Calculated properties

Compound  Symmetry  Case  Functional  Remark  Result
β-gallia  C2/m  tin–zinc complex (Sn_Ga–Zn_Ga), global-minimum configuration found for each charge state  HSE  not checked against measurements  algebraically smallest eigenvalue of P_ij, the elastic dipole tensor, in the 0 charge state (positive if the crystal expands) 9.8 eV; median of the three elastic dipole tensor eigenvalues for the defect with charge 0 (positive when the crystal tends to expand) 11.5 eV; largest principal value of the elastic dipole tensor in charge state 0 (positive for lattice expansion) 12.4 eV
HCHO(ad) → HCO(ad) + H(ad) on Cp/Ru(0001) (Cp precoverage 1.9 × 10¹⁴ cm⁻²)  -  simulation cell of 1.59 nm² in the surface plane  harmonic transition-state theory on RPBE//rev-vdW-DF2  any barrier to entering the layer is left out; may be too fast, as any rise to the separated fragments isn't counted; a reactant or product has no intact minimum  log10 of the reactive sticking probability at 300 °C, assuming no blocking by the layer -0.4
amorphous In-Ga-Zn-O (In:Ga:Zn = 4:1:1)  -  12 Ga atoms, non-defective cell, melt-quench realization 6  r²SCAN  such values missed their lab check; a learned potential made the glass  average magnitude of the ⁷¹Ga quadrupole coupling constant C_Q over all Ga atoms 17.9 MHz; average absolute nuclear quadrupole coupling constant (C_Q) of ⁷¹Ga for the 9 sites with 4-fold oxygen coordination 18.8 MHz; average absolute nuclear quadrupole coupling constant (C_Q) of ⁷¹Ga for the 3 sites with 5-fold oxygen coordination 15.4 MHz
2H-aluminum nitride  -  magnesium–titanium complex (Mg_Al–Ti_Al), charge +1, spin 1/2, about Cs symmetry, nucleus: Ti with 4 N at 1.88 to 1.93 Å, part of the defect, 4.99 Å from the atom with the most spin  PBEsol on HSE06 geometries  -  Voronoi atomic spin population ρ 0.002 electrons
Si-doped Zn2SnO4 (P4122) with 3.12% of the Zn sites substituted (7.7×10²⁰ cm⁻³)  -  periodically repeated neutral dopants, site with 4 O neighbors and point symmetry 2, r2SCAN lattice constants of the pristine host, no SOC  LAK on r²SCAN geometries  not checked against measurements; another form is close in energy, and other methods may prefer it  n/N_D 2
interstitial Ru in amorphous GeO2  -  defect charge +2, E_F at mid-gap, mean over cells (lowest-energy site in each)  HSE06 on r²SCAN geometries  not checked against measurements; a learned potential made the glass  insertion energy relative to an isolated Ru atom -3.72 eV
cubic scandium trialuminide  Pm-3m  Ni randomly substituted for Al, 2.9 defects per 100 lattice sites, i.e. 4% of the Al sublattice  GGA-PBEsol  -  crystallographic density D_x 3.22 g/cm³; volumetric strain with respect to the ideal crystal with an equal number of sites (error bar of at least 0.5 percentage points) -1.4 %
hydroxylated anatase TiO2(001) surface (4.7 terminal OH/nm²)  -  surface Ti atom (bonded to 5 O, and to N of the adsorbate; 1.6 Å below the adsorbate-free surface's top heavy atom) beside intact adsorbed HNMe2, adsorbate coverage of 0.78 per nm²  r²SCAN+rVV10  the real surface's full reconstruction is left out; at best metastable, as a reacted form is lower  smallest bonded Ti–O distance 1.82 Å; maximum bond distance r_max(Ti–O) 2.02 Å; Ti–N bond length to the adsorbate 2.26 Å
SrF2(111)  -  reaction Sr* + 2 F* + 2 Hacnac(g) → Sr vacancy + Sr(acnac)2(g) + 2 HF(g) (acnac = 4-iminopent-2-en-2-olate) at a top Sr atom (originally bonded to 7 F), 1.29 nm² cell  r²SCAN+rVV10  this method missed its lab check on which materials etch  overall reaction energy per removed atom 6.74 eV
a free-standing (101) film of 6 cation layers cut from anatase (I41/amd) TiO2  -  2×1 cell, bare, doped with 1 La for Ti and 1 F for O per 39 Å² cell, dopants in the outermost cation layer  r²SCAN+rVV10  this method missed its lab check  seg. energy w.r.t. mid-film (negative means favorable) -1.793 eV per La
amorphous In-Ga-Zn-O (In:Ga:Zn = 1:4:1)  -  O atom (of a hydroxyl; neighbours Ga at 2.06 Å (which has 5 O), In at 2.12 Å (5 O); H at 0.993 Å; 0.99 Å from the defect) at interstitial H (charge -1; as a hydroxyl; nearest metals Ga at 2.4 Å, In at 2.4 Å, Ga at 2.5 Å, Zn at 2.6 Å and Ga at 2.7 Å)  LAK ΔSCF on r²SCAN geometries  a learned potential made the glass; metals trap two of the electrons, and in HSE06 such forms are almost never as stable as charge +1; without the cell's charged background, about 0.2 eV higher per unit of positive charge  O 1s chemical shift in binding energy, referenced to the average of all O sites in the defect-free film 0.63 eV
diamond cubic Si  Fd-3m  interstitial Ca, charge 0, spin 1, about C3v symmetry, nucleus: Ca with 10 Si at 2.56 to 2.82 Å, part of the defect and with the most spin  HSE  probably depends on the cell's size; the isotropic part lacks core polarization  smallest principal ⁴³Ca hyperfine interaction constant by absolute value 0.19 MHz; Ca-43 hyperfine principal value with the intermediate modulus -0.29 MHz; principal ⁴³Ca hyperfine coupling largest in magnitude -0.29 MHz